DFT results

EAM (force field) gives TiMo6 (space group C2/m) a B0 of 227 GPa.
EAM (force field) predicts that Pd2Cu3 (space group R-3m, no. 166) has a B0 of 152 GPa.
optB88-vdW gives zinc-blende SnC a B0 of 115 GPa.
revPBE+D3 gives zinc-blende BP (space group F-43m) a B0 of 164 GPa. Measurements on it find a bulk modulus of 173 GPa.
PET-OMat-S (machine-learned potential) predicts that Ni6PGaSn (space group P-6, no. 174) has a B0 of 157 GPa.
SevenNet-0+D3(BJ) (machine-learned potential) gives Tl3Al3Se5Te (space group Cm, no. 8) a B0 of 29 GPa.
DFT (PBEsol) predicts that HfWN2 (space group P-6m2, no. 187) has a B0 of 326 GPa.
MACE-MPA-0 (machine-learned potential) gives Ni4AuCuSn2 (space group R-3m, no. 166) a B0 of 154 GPa.
DFT (PBE) predicts that ordered In0.6Ga0.4As0.2Sb0.8 (space group R3m, no. 160) has a B0 of 41 GPa.
PET-OMat-S (machine-learned potential) gives Mn4Sb3As (space group P-6m2) a B0 of 59 GPa.
MACE-MPA-0 (machine-learned potential) gives Cs2CoNiCl6 (space group P-3m1, no. 164) a B0 of 16 GPa.
MACE-MPA-0 (machine-learned potential) predicts that Ru2O3 (space group C2/c) has a B0 of 252 GPa.
EAM (force field) predicts that Ti3WCu4 (space group I4mm) has a B0 of 130 GPa.
PET-OMAD-S (machine-learned potential) predicts that AuCuSn2 (space group P3m1) has a B0 of 84 GPa.
PET-OMat-S+D3(BJ) (machine-learned potential) predicts that Mg2ZnSi3N6 (space group Cm, no. 8) has a B0 of 161 GPa.
DFT (PBEsol) gives ordered RbAuI0.5Br2.5 (space group P1, no. 1) a B0 of 15 GPa.
PET-OMAD-S (machine-learned potential) gives Sn3Si4 (space group R3m, no. 160) a B0 of 58 GPa.
PET-OMat-S (machine-learned potential) predicts that ordered ZnS0.8Se0.2 (space group R3m, no. 160) has a B0 of 66 GPa.
PET-OMAD-S (machine-learned potential) gives WSiC2 (space group R3m, no. 160) a B0 of 229 GPa.
r2SCAN+D3(BJ) predicts that Ga2ScN3 (space group Cm, no. 8) has a B0 of 176 GPa.
DFT (LDA) predicts that PbSbAsO6 (space group P312) has a B0 of 116 GPa.
PET-OMat-S (machine-learned potential) gives CuAgAl2S4 (space group I-4, no. 82) a B0 of 73 GPa.
DFT (r2SCAN) gives Sr3Ti2RuO9 (space group P-3m1, no. 164) a B0 of 191 GPa.
PET-OMat-S (machine-learned potential) gives ordered In0.8Al0.2P0.2As0.8 (space group Imm2, no. 44) a B0 of 53 GPa.
DFT (LDA) gives Cs3KCl4 (space group Im-3m) a B0 of 26 GPa.
EAM (force field) predicts that FeCoPt2 (space group Pmmm, no. 47) has a B0 of 224 GPa.
DFT (PBEsol) gives TiGeSi2O8 (space group C2, no. 5) a B0 of 9 GPa.
PET-MAD-S 1.6 (machine-learned potential) predicts that CdGa2S4 (space group Ama2) has a B0 of 43 GPa.
MACE-MPA-0+D3(BJ) (machine-learned potential) predicts that ordered ZnGa0.5AlIn0.5O4 (space group C2/m, no. 12) has a B0 of 175 GPa.
PET-OMat-S (machine-learned potential) gives PtPd3Si3Ge (space group Cc) a B0 of 144 GPa.
DFT (PBEsol) predicts that ScAlO3 (space group R3c, no. 161) has a B0 of 189 GPa. In the lab, ScAlO3 (orthorhombic perovskite, Pnma) shows a bulk modulus of 232 GPa (298 K).
EAM (force field) gives TiW4 (space group C2/m, no. 12) a B0 of 240 GPa.